Q: What does hybrid DFT (HSE06) give for K3CsSe2 (space group P-4m2, no. 115)?
A: The computed energy gap is 2.6 eV.

Task: estimate the PET-OMat-S (machine-learned potential) result for SrLaNi4 (space group F-43m).
Answer: lowest zone-center optical phonon frequency (negative if imaginary) 101.1 1/cm

Q: What does HISS give for ScPt3Al2 (space group P4/mmm)?
A: The computed energy gap is 0.0 eV.

Q: What does DFT (r2SCAN) give for Al2In2P3Sb (space group Cm, no. 8) (remark: without LO-TO splitting)?
A: The top zone-centre optical mode is 431 1/cm.